First-principles data

Calculations on WVS₂Se₂ (space group No. 156) with PBE+D3(BJ) yield a volume per atom of 18 Å^3/atom.